[r²SCAN+rVV10] bare W(110) surface, F atom (bonded to C; one of 5 alike) of intact adsorbed hexafluoroacetylacetone (enol), coverage 0.88 × 10¹⁴ cm⁻²: bond length d(F-C) = 1.34 Å, z coordinate relative to the highest non-hydrogen atom of the slab without adsorbate = 3.3 Å
[r²SCAN+rVV10] clean TiN(100) surface, F atom (in C4F5; bonded to C, and to Ti of the surface) of reacted hexafluorobutadiene (split into C4F5 (on Ti) and F (on Ti)), coverage 0.86 × 10¹⁴ cm⁻² (remark: other products may be lower): bond length d(F-C) = 1.42 Å, distance from adsorbate F to the bonded surface Ti atom = 2.32 Å, z coordinate relative to the highest non-hydrogen atom of the slab without adsorbate = 2.2 Å